When cubic MoSb (space group Pm-3m) is calculated with MACE-MPA-0 (machine-learned potential), the isotropic aggregate V_P is 5.305 km s⁻¹, the isotropic aggregate V_S is 2.886 km s⁻¹ and the Debye temperature from elastic constants is 365.1 K.
We ran PET-OMAD-S (machine-learned potential) on cubic AlAgCaLi (space group F-43m) and found that its isotropic aggregate V_P is 3.940 km s⁻¹, its isotropic aggregate V_S is 1.698 km s⁻¹ and its Debye temperature from elastic constants is 212.9 K.
When orthorhombic Al4P3As (space group Amm2) is calculated with PBE+D3(BJ), the isotropic aggregate V_P is 7.305 km s⁻¹, the isotropic aggregate V_S is 4.131 km s⁻¹ and the Debye temperature from elastic constants is 496.6 K.
We ran GFN1-xTB (tight binding) on delta-TiN and found that its isotropic aggregate V_P is 8.187 km s⁻¹, its isotropic aggregate V_S is 4.300 km s⁻¹ and its Debye temperature from elastic constants is 684.0 K. Measurements on it find a longitudinal speed of sound of 9.4 km/s (Brillouin scattering), a transverse speed of sound of 5.72 km/s (Brillouin scattering) and a Debye temperature of 636 K (B1, calorimetric, computed per mole of metal atoms only, low-temperature specific heat).
We ran PBEsol on cubic Zn2C (space group Fm-3m) and found that its isotropic aggregate V_P is 6.127 km s⁻¹, its isotropic aggregate V_S is 3.474 km s⁻¹ and its Debye temperature from elastic constants is 513.4 K.
We ran r2SCAN on cubic perovskite CdKF3 and found that its isotropic aggregate V_P is 4.879 km s⁻¹, its isotropic aggregate V_S is 2.417 km s⁻¹ and its Debye temperature from elastic constants is 314.9 K.
When AuCu3-type YTl3 (space group Pm-3m) is calculated with PET-OMat-S (machine-learned potential), the isotropic aggregate V_P is 2.498 km s⁻¹, the isotropic aggregate V_S is 1.245 km s⁻¹ and the Debye temperature from elastic constants is 138.1 K.
When BaSrGe6 (space group Fm-3m) is calculated with PET-MAD-S 1.6 (machine-learned potential), the isotropic aggregate V_P is 3.919 km s⁻¹, the isotropic aggregate V_S is 2.256 km s⁻¹ and the Debye temperature from elastic constants is 260.8 K.